Simulation summary

HfTiSi4 (Amm2); PET-OMat-S (machine-learned potential) (remark: without LO-TO splitting); highest zone-center phonon frequency 433 cm-1
CdZn6Se3Te4 (R3m); Stillinger-Weber (force field) (remark: without LO-TO splitting); highest zone-center phonon frequency 316 cm-1
Al4P2AsSb (Pmm2, orthorhombic), -3% biaxial strain in the (010) plane, other dimensions held; PBEsol (remark: without LO-TO splitting); highest zone-center phonon frequency 441 cm-1
HgBe3S4 (P3m1, trigonal); PBE (remark: without LO-TO splitting); highest zone-center phonon frequency 625 cm-1